melt-quenched amorphous silicon calcium oxynitride (Ca/(Si+Ca) = 0.32, N/(N+O) = 0.54) | DFT (r2SCAN) (remark: a learned potential made the glass) | static dielectric constant: 9.68
amorphous Al57Si24Hf19 oxide | DFT (r2SCAN) (remark: a learned potential made the glass) | static dielectric constant: 8.97
melt-quenched amorphous Al₀.₆₉Ge₀.₁₄Si₀.₀₉B₀.₀₈O₁.₆₁₅ | DFT (r2SCAN) (remark: a learned potential made the glass) | static dielectric constant: 8.27
melt-quenched amorphous Zn₀.₆₂In₀.₂₄Ga₀.₁₄O₁.₁₉ | DFT (r2SCAN) (remark: a learned potential made the glass) | static dielectric constant: 13.6
amorphous Al56Hf44 oxynitride with 50% N | DFT (r2SCAN) (remark: a learned potential made the glass) | static dielectric constant: 16.0
melt-quenched amorphous Zn₀.₅₁In₀.₃₃Hf₀.₀₈Sn₀.₀₈O₁.₃₂₅ | DFT (r2SCAN) (remark: a learned potential made the glass) | static dielectric constant: 15.0
melt-quenched amorphous Ga₀.₃As₀.₂₅Se₀.₁₄S₀.₃₁ | DFT (r2SCAN) (remark: a learned potential made the glass) | static dielectric constant: 12.9
amorphous Sn63Ga14W14Si9 oxide | DFT (r2SCAN) (remark: a learned potential made the glass) | static dielectric constant: 12.7
melt-quenched amorphous aluminum lanthanum yttrium oxynitride (La/(Al+La+Y) = 0.06, Y/(Al+La+Y) = 0.06, N/(N+O) = 0.29) | DFT (r2SCAN) (remark: a learned potential made the glass) | static dielectric constant: 10.3
melt-quenched amorphous Zr₀.₅₅La₀.₂₈Hf₀.₁₇O₁.₈₆ | DFT (r2SCAN) (remark: a learned potential made the glass) | static dielectric constant: 22.6
melt-quenched amorphous Zn₀.₆₅Sn₀.₂₄Al₀.₁₁O₁.₂₉₅ | DFT (r2SCAN) (remark: a learned potential made the glass) | static dielectric constant: 12.7
melt-quenched amorphous B-Si-H (30 at.% Si and 27 at.% H, balance B, ρ = 1.561 g/cm³) | DFT (r2SCAN) (remark: a learned potential made the glass) | static dielectric constant: 9.11
melt-quenched amorphous silicon boron oxynitride (B/(Si+B) = 0.06, N/(N+O) = 0.16) | DFT (r2SCAN) (remark: a learned potential made the glass) | static dielectric constant: 4.44
amorphous In68Si26Al6 oxide | DFT (r2SCAN) (remark: a learned potential made the glass) | static dielectric constant: 12.9
melt-quenched amorphous silicon barium oxynitride (Ba/(Si+Ba) = 0.39, N/(N+O) = 0.26) | DFT (r2SCAN) (remark: a learned potential made the glass) | static dielectric constant: 10.8
melt-quenched amorphous Zr₀.₆₆La₀.₁₉Hf₀.₁₅O₁.₉₀₅ | DFT (r2SCAN) (remark: a learned potential made the glass) | static dielectric constant: 21.9
melt-quenched amorphous Si₀.₂₇Al₀.₂₁Te₀.₅₂O₁.₈₉₅ | DFT (r2SCAN) (remark: a learned potential made the glass) | static dielectric constant: 11.6
melt-quenched amorphous Ge₀.₂₈Te₀.₆Se₀.₁₂ | DFT (r2SCAN) (remark: a learned potential made the glass) | static dielectric constant: 23.9
melt-quenched amorphous lanthanum silicon magnesium oxynitride (Si/(La+Si+Mg) = 0.22, Mg/(La+Si+Mg) = 0.11, N/(N+O) = 0.22) | DFT (r2SCAN) (remark: a learned potential made the glass) | static dielectric constant: 20.8
melt-quenched amorphous Y₀.₆₂Nb₀.₂₂La₀.₁₆O₁.₇₂ | DFT (r2SCAN) (remark: a learned potential made the glass) | static dielectric constant: 21.1
melt-quenched amorphous Ta₀.₅₄Pb₀.₂₅Zr₀.₂₁O₂.₀₂ | DFT (r2SCAN) (remark: a learned potential made the glass) | static dielectric constant: 21.3
melt-quenched amorphous Ge₀.₃₉Ta₀.₂₆Te₀.₃₅O₂.₁₃ | DFT (r2SCAN) (remark: a learned potential made the glass) | static dielectric constant: 14.0
melt-quenched amorphous Al₀.₄₁Si₀.₃₅Ba₀.₂₄O₁.₅₅₅ | DFT (r2SCAN) (remark: a learned potential made the glass) | static dielectric constant: 8.27
amorphous In49Ga34Sn17 oxide | DFT (r2SCAN) (remark: a learned potential made the glass) | static dielectric constant: 14.0